Simulation summary

| compound | system | functional | remark | result |
|---|---|---|---|---|
| clean Si(100) (p(2×2), buckled dimers) | one impact of a neutral 50 eV Ar atom, incident along the normal, aimed at a point 0.1 Å from the middle of the widest gap between the top atoms, on a line that passes 2.00 Å from Si 1.4 Å below the top and 0.10 Å from Si 2.7 Å below the top, slab at 0 K, depths below the host's highest atom, negative above it | r2SCAN molecular dynamics | one trajectory, not a mean | kinetic energy of the projectile (at 0.8 fs) 50.03 eV; kinetic energy of the projectile (at 5 fs) 49.98 eV; kinetic energy of the projectile (at 9.2 fs) 49.68 eV; kinetic energy of the projectile (at 13.4 fs) 48.51 eV; kinetic energy of the projectile (at 17.7 fs) 44.85 eV; kinetic energy of the projectile (at 22.3 fs) 36.45 eV |
| bare W(100) | one impact of a neutral 25 eV He atom, incident along the normal, on a line that passes 1.46 Å from W at the top and 1.59 Å from W at the top, slab at 0 K, depths below the host's highest atom, negative above it | r2SCAN molecular dynamics | one trajectory, not a mean | kinetic energy of the projectile (at 97.1 fs) 13.76 eV |